Calculated properties

Calculations on Pb on the Bi site (Pb(Bi)) in Bi2GeO5 in No. 36 with HSE yield a charge-state transition level (+1/-1) referenced to the VBM of 1.15 eV and a charge-state transition level (+1/-1) under the CBM of 2.65 eV. With r²SCAN, we obtain for the (10-11) surface of Cs3(B12H12)Cl in R-3m (ending in half a plane of Cs2Cl over H) a mean surface energy γ of 0.20 J m⁻² and a tensile surface stress averaged over both faces and all in-plane directions of 0.0 N/m.